First-principles data

r²SCAN+U gives Ba1 Li2 Mn1 O8 V2 (space group No. 147) (remark: without scattering by spins) a BTE-calculated LTC along the a axis at 300 K using r2SCAN+U of 3.28 W/m-K, a κ<sub>lat</sub>,b (300 K, BTE, r²SCAN+U) of 3.28 W/m-K, a c-axis lattice thermal conductivity at 300 K from the Boltzmann transport equation with r2SCAN+U of 2.82 W/m-K, a phonon thermal conductivity κ<sub>ph</sub> in the direction where it is highest, from the Boltzmann equation with r2SCAN+U at 300 K of 3.28 W/m-K and a directionally averaged isotopically pure lattice thermal conductivity κ<sub>lat</sub> at 300 K from the Boltzmann transport equation with r²SCAN+U of 3.15 W/m-K.
r²SCAN+U gives Co1 Cu2 O5 Si1 (space group No. 12) (remark: without scattering by spins) a BTE-calculated LTC along the a axis at 300 K using r2SCAN+U of 3.68 W/m-K, a κ<sub>lat</sub>,b (300 K, BTE, r²SCAN+U) of 3.22 W/m-K, a c-axis lattice thermal conductivity at 300 K from the Boltzmann transport equation with r2SCAN+U of 5.35 W/m-K, a phonon thermal conductivity κ<sub>ph</sub> in the direction where it is highest, from the Boltzmann equation with r2SCAN+U at 300 K of 5.49 W/m-K and a directionally averaged isotopically pure lattice thermal conductivity κ<sub>lat</sub> at 300 K from the Boltzmann transport equation with r²SCAN+U of 3.70 W/m-K.